Calculated properties

Within r2SCAN+rVV10, a ferroelectric o-phase (Pca21) Hf$_{0.5}$Zr$_{0.5}$O$_{2}$ (001) layer between two grounded Ta-terminated TaN (111) contacts (8 cation planes thick, ordered alloy, rock-salt TaN strained to fit the film, abrupt single-domain model, polarization counted from cubic fluorite, with 1/2 O removed for each outermost cation at its top interface, polarized toward the top interface) (remark: the same calculation in HSE06 missed its lab check; an electrode reconstructed) is found to have an electron barrier (interface that the polarization points away from) of 0.97 eV, an electron barrier (interface that the polarization points toward) of 0.56 eV, a hole barrier (interface that the polarization points away from) of 3.63 eV and a hole barrier (interface that the polarization points toward) of 4.03 eV.
a shorted capacitor of polar (Pca21) HfO2 (001) between Mo(110) electrodes (8 cation planes thick, bcc Mo strained to fit the film, abrupt single-domain model, polarization counted from cubic fluorite, with 1/2 O removed for each outermost cation at its top interface, polarized toward the top interface) was studied in HSE06 band edges on the r2SCAN+rVV10 line-up (remark: this method missed its lab check), where its electron barrier (interface that the polarization points away from) equals 2.18 eV, its electron barrier (interface that the polarization points toward) equals 1.41 eV, its hole barrier (interface that the polarization points away from) equals 3.92 eV and its hole barrier (interface that the polarization points toward) equals 4.69 eV.
a wurtzite Al$_{0.67}$Sc$_{0.33}$N(0001) film sandwiched between Ti-terminated TiN(111) electrodes under short-circuit conditions (8 cation planes thick, ordered alloy with zigzag chains of the rarer cation, rock-salt TiN strained to fit the film, single domain, with Y in place of all the outermost cations at its top interface, polarized toward the top interface) was studied in LDA on r2SCAN+rVV10 geometries (remark: the same calculation in HSE06 missed its lab check; the electrode is strained by up to 5.6%; an interface reacted), where its electron barrier (interface that the polarization points away from) equals 0.56 eV, its electron barrier (interface that the polarization points toward) equals 0.79 eV, its hole barrier (interface that the polarization points away from) equals 2.27 eV and its hole barrier (interface that the polarization points toward) equals 2.05 eV.
Within HSE06 band edges on the r2SCAN+rVV10 line-up, a wurtzite Al$_{0.67}$Sc$_{0.33}$N(0001) capacitor with short-circuited W(110) electrodes (8 cation planes thick, ordered alloy with zigzag chains of the rarer cation, bcc W strained to fit the film, abrupt single-domain model, with 1/3 N removed for each outermost cation at its top interface, polarized toward the top interface) (remark: this method missed its lab check) is found to have an electron barrier (interface that the polarization points away from) of 1.33 eV, an electron barrier (interface that the polarization points toward) of 1.48 eV, a hole barrier (interface that the polarization points away from) of 2.91 eV and a hole barrier (interface that the polarization points toward) of 2.76 eV.